DFT results

Compound  System  Theory  Mean Ga–N bond distance [Å]  Mean Ga–C bond distance [Å]  Smallest intermolecular O–H separation [Å]  Shortest intermolecular H···H distance [Å]  Shortest intermolecular C···C distance [Å]
solid Ga(C14H23N2O2)(Me)2 (C14H23N2O2 has SMILES CC(C1=NC(C(C)C)CO1)=C1[N-]C(C(C)C)CO1)  molecular crystal, space group P212121, 8 formula units per primitive cell, hypothetical packing copied from the Al analogue  rev-vdW-DF2  1.983  1.986  2.35  2.17  3.31